{"formula": "Ga₂O₃ in the amorphous state", "case": "Ga atom (bonded to 5 O; to 4 O without the defect; 2.76 Å from the defect) at interstitial H (charge -1; as a hydroxyl; nearest metals Ga at 2.6 Å, Ga at 2.6 Å, Ga at 2.8 Å, Ga at 2.8 Å and Ga at 2.9 Å)", "xc": "r2SCAN meta-GGA", "remark": "not checked against measurements; a learned potential made the glass; metals trap two of the electrons, and in HSE06 such forms are almost never as stable as charge +1; without the cell's charged background, about 0.2 eV higher per unit of positive charge; with the core hole its sign may differ", "ΔEB(Ga 1s, initial state) with respect to the pristine-film Ga average [eV]": 0.01, "Ga 1s binding energy shift without final-state effects, relative to the same atom in the absence of the defect [eV]": -0.30}
{"formula": "InGaZnO₄ in the amorphous state", "case": "Ga atom (bonded to 4 O; 3.48 Å from the defect) at an O vacancy holding one H (charge +1; as H on metal; the missing O was bonded to 1 In and 3 Ga; nearest metals Ga at 2.0 Å, Ga at 2.3 Å, Ga at 2.4 Å, In at 2.5 Å and Ga at 3.7 Å)", "xc": "r2SCAN meta-GGA", "remark": "not checked against measurements; a learned potential made the glass; without the cell's charged background, about 0.2 eV higher per unit of positive charge; with the core hole its sign may differ", "ΔEB(Ga 1s, initial state) with respect to the pristine-film Ga average [eV]": 0.17, "Ga 1s binding energy shift without final-state effects, relative to the same atom in the absence of the defect [eV]": 0.00}
{"formula": "amorphous multicomponent oxide with In, Ga and Zn cations in a mole ratio of 1:3:6", "case": "Ga atom (bonded to 4 O; 2.88 Å from the defect) at interstitial H (charge +1; as a hydroxyl; nearest metals Zn at 2.4 Å, Zn at 2.5 Å, Zn at 2.7 Å, Ga at 2.9 Å and In at 2.9 Å)", "xc": "r2SCAN meta-GGA", "remark": "not checked against measurements; a learned potential made the glass; without the cell's charged background, about 0.2 eV higher per unit of positive charge; with the core hole its sign may differ", "ΔEB(Ga 1s, initial state) with respect to the pristine-film Ga average [eV]": -0.06, "Ga 1s binding energy shift without final-state effects, relative to the same atom in the absence of the defect [eV]": 0.12}
{"formula": "amorphous multicomponent oxide with In, Ga and Zn cations in a mole ratio of 3:1:2", "case": "Ga atom (bonded to 4 O; 3.50 Å from the defect) at an O vacancy holding one H (charge -1; as H on metal; the missing O was bonded to 4 In; nearest metals In at 1.9 Å, In at 2.0 Å, In at 2.3 Å, In at 2.3 Å and Ga at 3.5 Å)", "xc": "r2SCAN meta-GGA", "remark": "not checked against measurements; a learned potential made the glass; metals trap two of the electrons, and in HSE06 such forms are almost never as stable as charge +1; without the cell's charged background, about 0.2 eV higher per unit of positive charge; with the core hole its sign may differ", "ΔEB(Ga 1s, initial state) with respect to the pristine-film Ga average [eV]": -0.20, "Ga 1s binding energy shift without final-state effects, relative to the same atom in the absence of the defect [eV]": -0.12}
{"formula": "amorphous InGaO_x (In/Ga = 1/5)", "case": "Ga atom (bonded to 5 O; 3.57 Å from the defect) at interstitial H (charge -1; as a hydroxyl; nearest metals Ga at 2.5 Å, In at 2.6 Å, Ga at 2.7 Å, Ga at 3.0 Å and Ga at 3.1 Å)", "xc": "r2SCAN meta-GGA", "remark": "not checked against measurements; a learned potential made the glass; metals trap two of the electrons, and in HSE06 such forms are almost never as stable as charge +1; without the cell's charged background, about 0.2 eV higher per unit of positive charge; with the core hole its sign may differ", "ΔEB(Ga 1s, initial state) with respect to the pristine-film Ga average [eV]": -0.27, "Ga 1s binding energy shift without final-state effects, relative to the same atom in the absence of the defect [eV]": -0.14}
{"formula": "amorphous multicomponent oxide with In, Ga and Zn cations in a mole ratio of 1:3:2", "case": "Ga atom (bonded to 5 O; 3.77 Å from the defect) at an O vacancy holding one H (charge +1; as H on metal; the missing O was bonded to 1 In, 1 Ga and 2 Zn; nearest metals Ga at 1.7 Å, Zn at 2.1 Å, Zn at 2.3 Å, In at 2.8 Å and Ga at 3.5 Å)", "xc": "r2SCAN meta-GGA", "remark": "not checked against measurements; a learned potential made the glass; without the cell's charged background, about 0.2 eV higher per unit of positive charge; with the core hole its sign may differ", "ΔEB(Ga 1s, initial state) with respect to the pristine-film Ga average [eV]": 0.25, "Ga 1s binding energy shift without final-state effects, relative to the same atom in the absence of the defect [eV]": 0.07}